DFT results

crystal	symmetry	method	ambipolar mobility [cm²/(V s)]
ordered Cd₀.₂₅Zn₀.₇₅Se	P4̄3m	PBEsol, with HSE06's band energies	112